Computed values

formula & symmetry & method & remark & energy of mixing ΔE$_{mix}$ (reference states: BaLa$_{2}$Co and BaLa$_{2}$Cu, both in space group P-3m1) [meV per atom] \\
\hline
Ba3 Co2 Cu1 La6 & No. 162 & r²SCAN & doubtful: the cell and its end members may not have kept one structure & -32.22 \\